Calculated properties

interstitial H atom close to the interface between SiO₂ and 4H-SiC(11-20), 6.8 Å into 4H-SiC from interface 1, bonded to 1 C + 1 Si at charge +1 and to 4 Si at charge -1 | HSE06 (remark: one site in one model; a metastable level; its depth differs with its charge; this method missed its lab check; includes rebonding) | fixed-geometry 0 → -1 level above the valence-band edge of 4H-SiC: 1.98 eV | reorganisation energy released in charge state -1 after vertical charge transition from 0: 0.74 eV | fixed-geometry -1 → 0 level above the valence-band edge of 4H-SiC: 0.58 eV | reorganisation energy released in charge state 0 after vertical charge transition from -1: 0.65 eV | configuration coordinate displacement ΔQ for the 0/-1 transition: 3.4 amu^½ Å
substitutional Si on the C site near the Al₂O₃/4H-SiC(0001) interface, interface 2: Al₂O₃ on the (000-1) C-polar face of 4H-SiC, site 3.2 Å into the 4H-SiC, 4 Si neighbours | HSE06 (remark: one site in one model; a metastable level; this method missed its lab check; includes rebonding) | fixed-geometry -1 → 0 level above the valence-band edge of 4H-SiC: 1.15 eV | reorganisation energy released in charge state 0 after vertical charge transition from -1: 1.79 eV | configuration coordinate displacement ΔQ for the 0/-1 transition: 9.0 amu^½ Å